CaPb2Te3 (Immm, orthorhombic), (010) surface plane, thickness t = 16.0 Å
functional: HSE06
average nearest-neighbor distance ⟨d_NN⟩: 3.137 Å
geometric slab thickness excluding atomic radii: 13.02 Å
shortest interatomic distance: 3.060 Å

ordered Ba1.5Sr1.5SnO (R-3m, rhombohedral)
functional: MACE-MPA-0 (machine-learned potential)
formation energy from the elements: -1.5 eV/atom